ScMn6Zn2Ge4 (space group P6/mmm)
functional: r2SCAN meta-GGA
D_calc: 6.91 g/cc
cohesive energy Ec: 3.41 eV atom⁻¹
density of states at the Fermi level: 0.413 per eV per atom

RbTaF6 (space group R-3)
functional: r²SCAN+rVV10
D_calc: 5.13 g/cc
decomposition energy (negative if stable): -60 meV per atom
cohesive energy Ec: 5.36 eV atom⁻¹

AgCrF5 (space group C2/c)
functional: r²SCAN+U
D_calc: 4.52 g/cc

quadruple perovskite BiMn3Cr4O12
functional: r²SCAN+U
D_calc: 6.33 g/cc
decomposition energy (negative if stable): 15 meV per atom

Cs3MnSiO5 (space group Pmc2_1)
functional: r²SCAN+U
D_calc: 4.31 g/cc
decomposition energy (negative if stable): 71 meV per atom

Er2NiGe6 (space group Amm2)
functional: r2SCAN meta-GGA
D_calc: 8.17 g/cc
decomposition energy (negative if stable): 18 meV per atom
density of states at the Fermi level: 0.22 per eV per atom

Na2(HF2)F2 (space group P2/m)
functional: r²SCAN+rVV10
D_calc: 2.29 g/cc
decomposition energy (negative if stable): 45 meV per atom
cohesive energy Ec: 3.36 eV atom⁻¹

AgVOF5 (space group Imm2)
functional: r²SCAN+rVV10
D_calc: 4.14 g/cc
decomposition energy (negative if stable): 108 meV per atom
cohesive energy Ec: 4.19 eV atom⁻¹

KBi2O3I (space group R3m)
functional: r²SCAN+rVV10
D_calc: 5.55 g/cc
cohesive energy Ec: 3.57 eV atom⁻¹

NaV2F6 (space group P-31m)
functional: r²SCAN+rVV10
D_calc: 3.51 g/cc
decomposition energy (negative if stable): 27 meV per atom
cohesive energy Ec: 5.00 eV atom⁻¹
density of states at the Fermi level: 0.65 per eV per atom

KCdP (space group P6_3/mmc)
functional: r2SCAN meta-GGA
D_calc: 3.64 g/cc
decomposition energy (negative if stable): -91 meV per atom
cohesive energy Ec: 2.25 eV atom⁻¹

MnGaAl (space group I4mm)
functional: r2SCAN meta-GGA
D_calc: 5.77 g/cc
decomposition energy (negative if stable): 106 meV per atom
cohesive energy Ec: 3.35 eV atom⁻¹
density of states at the Fermi level: 0.30 per eV per atom

CaBe2TeO6 (space group R-3)
functional: r2SCAN meta-GGA
D_calc: 4.25 g/cc
decomposition energy (negative if stable): 46 meV per atom
cohesive energy Ec: 5.23 eV atom⁻¹

double perovskite La2CoIrO6
functional: r²SCAN+U
D_calc: 8.25 g/cc
decomposition energy (negative if stable): -10 meV per atom

TiFeCo3Ge2 (space group R3m)
functional: r2SCAN meta-GGA
D_calc: 7.89 g/cc
decomposition energy (negative if stable): 82 meV per atom
cohesive energy Ec: 4.75 eV atom⁻¹
density of states at the Fermi level: 0.17 per eV per atom

Th2OsI2 (space group R-3m)
functional: r²SCAN+rVV10
D_calc: 9.06 g/cc
decomposition energy (negative if stable): -63 meV per atom
cohesive energy Ec: 5.86 eV atom⁻¹
density of states at the Fermi level: 0.22 per eV per atom

YbMgSi (space group P-62m)
functional: r2SCAN meta-GGA
D_calc: 5.79 g/cc
decomposition energy (negative if stable): -41 meV per atom
cohesive energy Ec: 3.34 eV atom⁻¹
density of states at the Fermi level: 0.13 per eV per atom

CsGeBr3 (space group Amm2)
functional: r2SCAN meta-GGA
D_calc: 4.12 g/cc
decomposition energy (negative if stable): 6 meV per atom
cohesive energy Ec: 2.95 eV atom⁻¹

LaRh3B (space group Pm-3m)
functional: DFT (PBE)
D_calc: 9.72 g/cc
decomposition energy (negative if stable): -41 meV per atom
cohesive energy Ec: 6.22 eV atom⁻¹
density of states at the Fermi level: 0.87 per eV per atom

RbPt2S3 (space group R-3m)
functional: r2SCAN meta-GGA
D_calc: 6.47 g/cc
decomposition energy (negative if stable): -66 meV per atom
cohesive energy Ec: 4.32 eV atom⁻¹

BaSiB2O6 (space group P2_1/c)
functional: r2SCAN meta-GGA
D_calc: 4.05 g/cc
decomposition energy (negative if stable): 37 meV per atom
cohesive energy Ec: 6.55 eV atom⁻¹

Li2VF6 (space group P-31m)
functional: r²SCAN+rVV10
D_calc: 3.40 g/cc
decomposition energy (negative if stable): 7 meV per atom
cohesive energy Ec: 4.73 eV atom⁻¹

CuCdFe4O8 (space group Cm)
functional: r²SCAN+U
D_calc: 5.56 g/cc
decomposition energy (negative if stable): 60 meV per atom

Li2Ni6B (space group P4/mmm)
functional: r2SCAN meta-GGA
D_calc: 6.57 g/cc
decomposition energy (negative if stable): 84 meV per atom
cohesive energy Ec: 4.17 eV atom⁻¹
density of states at the Fermi level: 0.75 per eV per atom